DFT results

formula	space group	case	method	energy of adsorption of NH3 (GGA-RPBE) [eV]
Pt2Ti(110) surface	Immm	-	RPBE	-0.72
Ce2AlGe6	C2/m	(001) surface	RPBE	-0.07